| compound | symmetry | functional | enthalpy of mixing ΔH_mix from the Fd3̄m end members NbCr₂ and NbMo₂ [meV atom⁻¹] |
|---|---|---|---|
| Cr3 Mo1 Nb2 | R3̄m | RPA@r2SCAN | 10.98 |